First-principles data

Q: What does B2GP-PLYP-D3(BJ)//ωB97X-D3(BJ) give for gaseous Se(SH)2 (name: bis(sulfanyl)selenium) (remark: not checked against measurements)?
A: The vertical IP is 9.36 eV, the adiabatic ionization energy is 8.52 eV, the electron affinity E(optimized neutral) − E(optimized anion) is 1.19 eV and the E(neutral) − E(anion) at the anion's equilibrium geometry is 2.42 eV.

Q: What does ωB97M-V//ωB97X-D3(BJ) give for gaseous AsMe2(iPr) (name: isopropyldimethylarsine)?
A: The vertical IP is 8.38 eV and the adiabatic ionization energy is 7.77 eV.

Task: estimate the ωB97M-V//ωB97X-D3(BJ) result for gaseous Zn(OtBu) (name: (tert-butoxo)zinc) (remark: not checked against measurements).
Answer: vertical IP 8.18 eV, EA_v 1.50 eV, electron affinity E(optimized neutral) − E(optimized anion) 1.71 eV and E(neutral) − E(anion) at the anion's equilibrium geometry 1.97 eV

Q: What does B2GP-PLYP-D3(BJ)//ωB97X-D3(BJ) give for gaseous GaMe3(NH3) (name: amminetrimethylgallium) (remark: not checked against measurements)?
A: The vertical IP is 8.77 eV and the adiabatic ionization energy is 7.75 eV.